Calculated properties

LaZnAl3 intermetallic (space group I4mm) by DFT-PBEsol → electrical resistivity of a square nanowire 8 nm wide at room temperature 54.4 μΩ cm